Task: estimate the HISS result for rhombohedral BaCa₃Sr₄Cd₈ (No. 160) (remark: doubtful: it includes the strain energy of another functional's geometry).
Answer: BaSrCd₂–CaSrCd₂ mixing energy (R3m endmembers as reference) -1.583 meV/atom